LiAl3 (space group Pm-3m), complex of one Li atom on an Al site and one Al vacancy by DFT-r2SCAN (remark: not checked against measurements) => pair binding energy for Al vacancy and Li on Al's site (> 0 is attractive) 0.09 eV
a-TiO2 with a surface OH coverage of 4.1 per nm², H2O adsorbed on a full inhibitor layer of ethanol (bound by EtOH + OH* → C2H5O* + H2O; 4.1 per nm²), supercell area of 1.46 nm² by transition-state theory on ωB97M-V//r2SCAN+rVV10 (remark: r2SCAN+rVV10 missed its lab check on layers' densities and losses; one patch of a glass that a learned potential made) => E_a(molecular desorption, 250 °C) in the Arrhenius rate law 0.74 eV, log10 k_des (k_des in s⁻¹) for desorption of the intact molecule at 150 °C 7.9, log10 k_des (k_des in s⁻¹) for desorption of the intact molecule at 250 °C 9.6, log10 k_des (k_des in s⁻¹) for desorption of the intact molecule at 350 °C 10.7, log10 k_des (k_des in s⁻¹) for desorption of the intact molecule at 450 °C 11.5
Si-F cleavage reaction between the OH⁻ anion and halogen-etched silicon in aqueous media (cluster model: SiH2(SiH3)-F), 3 additional explicit H₂O, etchant at 1 mol L⁻¹, associative reaction path by r2SCAN-D4/SMD//B3LYP-D4 (remark: this method missed its lab check; rough, as its top isn't a saddle) => effective activation Gibbs energy at 25 °C (maximum rise above the lowest preceding minimum, reactants included) 32.9 kJ mol⁻¹, decadic logarithm of the Eyring–Polanyi rate per bond in s⁻¹ at 25 °C with etchant at 1 mol dm⁻³ 7.0
the reaction TiBr4(g) + 2 SiCl4(g) + 6 H2(g) → TiSi2(s) + 4 HBr(g) + 8 HCl(g) by rev-vdW-DF2 (remark: this method missed its lab check, putting depositions too far uphill) => ΔE_el for the reaction 9.12 eV, Gibbs reaction energy at 200 °C, all gases at 1 bar each 6.78 eV, Gibbs reaction energy at 300 °C, all gases at 1 bar each 6.30 eV, Gibbs reaction energy at 400 °C, all gases at 1 bar each 5.83 eV
dissociation of adsorbed CCCCC into adsorbed CCC and C2 on the Al-terminated RuAl(100) surface by RPBE//rev-vdW-DF2 => E_a from the adsorbed reactant 1.77 eV
gas-phase dissociation Htriaz → (CH3)2CHNHNNC(CH3)2 + H, parent molecule: 1,3-diisopropyltriazene by PBE0-D3(BJ)//ωB97X-D3(BJ) (remark: not checked against measurements) => bond dissociation energy (BDE) at 0 K 3.07 eV
H-covered 2×2 GaN(0001) with adsorbed N adatoms, reaction Al(CH3)3(g) + H* → Al(CH3)2* + CH4(g) (exchange with a surface group; the molecule's C atom bonds to the surface group's H atom, and the rest of the molecule stays on the surface) at a surface N adatom, surface supercell of 1.05 nm² by r2SCAN+rVV10 => ZPE contribution to the surface reaction barrier E_a, referenced to the adsorbed reactant -0.09 eV, difference in zero-point energy between the transition state and the separated reactants -0.06 eV, ΔZPE_ads before reaction 0.03 eV, zero-point correction to ΔE_rxn, from the separated reactants to the separated products 0.02 eV
non-crystalline In-Ga oxide of metal composition In:Ga = 1:5, Ga atom (bonded to 4 O; 3.09 Å from the defect) at an O vacancy (charge 0; the missing O was bonded to 2 In and 2 Ga; nearest metals In at 2.0 Å, In at 2.0 Å, Ga at 2.1 Å, Ga at 2.5 Å and Ga at 3.1 Å) by HSE06 on r2SCAN geometries (remark: such values missed their lab check; a learned potential made the glass) => ⁷¹Ga quadrupole coupling constant (C_Q) -4.8 MHz
4H-SiC (space group P63mc), Zr on Si's site, 4H polytype, quasi-cubic (k) Si site, neutral, averaged over directions by PBEsol (partly with r2SCAN force constants) + T-matrix and Boltzmann transport (remark: the same calculation in r2SCAN missed its lab check; from a small supercell, whose images affect the defect strongly) => κ_L at 300 K with 1 × 10¹⁷ defects/cm³ 419 W/(m·K), lattice component of the thermal conductivity at 300 K with 1 × 10¹⁸ defects per cm³ 383 W/(m·K), κ_ph (T = 300 K, n_def = 1 × 10¹⁹ cm⁻³) 291 W/(m·K), lattice contribution to the thermal conductivity at 300 K with 1 × 10²⁰ defects per cm³ 156 W/(m·K)
F_S in free-standing monolayer 1T-HfS2 by DFT-HSE06 (remark: such sites, shapes and spins missed their lab check) => net spin polarization N_↑ − N_↓ in the +1 charge state 0.0 μ_B, nearest-neighbour F–Hf distance in charge state +1 2.34 Å, Bader (QTAIM) charge of the F atom, q = +1 -0.84 e
zinc-blende GaP, v_P–v_Ga, charge -3, spin 1/2, about Cs symmetry, nucleus: Ga with 3 P at 2.39 to 2.41 Å, with the most spin by PBEsol on HSE06 geometries (remark: the isotropic part lacks core polarization) => gallium-69 contact hyperfine constant 2005 MHz, anisotropic part (A∥ − a_iso)/2 of the ⁶⁹Ga hyperfine interaction 59.3 MHz
Pt(CO)2(NH3)(g) dissociating to Pt(CO)2(g) and NH3(g) by ωB97M-V//ωB97X-D3(BJ) (remark: not checked against measurements) => bond dissociation energy (BDE) at 0 K 0.45 eV
amorphous indium gallium zinc oxide with an atomic ratio of In:Ga:Zn = 4:2:3, O atom (bonded to 3 In and 1 Ga; to 3 In without the defect; 2.63 Å from the defect) at interstitial H (charge -1; as a hydroxyl; nearest metals Ga at 2.4 Å, Zn at 2.5 Å, Ga at 2.8 Å, Ga at 2.9 Å and In at 3.0 Å) by DFT-r2SCAN (remark: not checked against measurements; a learned potential made the glass; it may ionize in a larger cell; metals trap two of the electrons, and in HSE06 such forms are almost never as stable as charge +1; includes a lasting rearrangement of the glass; without the cell's charged background, about 0.2 eV higher per unit of positive charge; with the core hole its sign may differ) => initial-state contribution to the O 1s binding energy shift from the average over O atoms in the defect-free film -0.34 eV, initial-state chemical shift of the O 1s XPS binding energy from the same atom's defect-free value 0.03 eV
amorphous In-Ga oxide (In:Ga = 1:1), In atom (bonded to 6 O at 2.08 to 2.31 Å), defect-free, quenched sample 3 by LAK on r2SCAN geometries (remark: such values missed their lab check, which had only other elements; a learned potential made the glass) => QCC C_Q for In-115 -148 MHz
a-Al2O3/a-InGaZn4O7 stack, O atom (bonded to 3 Al at 1.80 to 1.90 Å; 1.9 Å from the defect's centre; 3.8 Å into the amorphous Al2O3 from the interface) at an O vacancy (charge +2; 5.1 Å into the amorphous Al2O3 from the interface) in a stack by PBEsol ΔSCF on HSE06 geometries (remark: atoms' shifts narrowly missed their lab check; one small model of the interface; includes a wider rearrangement of the stack) => O 1s core-level shift (CLS) referenced to the same atom in the defect-free cell 1.87 eV, O 1s chemical shift due to initial-state effects, relative to the same atom in the defect-free system 1.91 eV, final-state component of the O 1s CLS vs. the same atom in the defect-free cell -0.04 eV
O vacancy near the nitrided SiO2/4H-SiC interface (polar faces), 5.4 Å into the amorphous SiO2 from interface 2, the C face, (000-1), of 4H-SiC against nitrided SiO2, at a site bonded to 2 Si, Fermi level at the VBM of 4H-SiC, against O2 molecules by DFT-HSE06 (remark: one site in one model; a lower state of another sort isn't counted; not checked against measurements) => formation energy, charge state +1 5.35 eV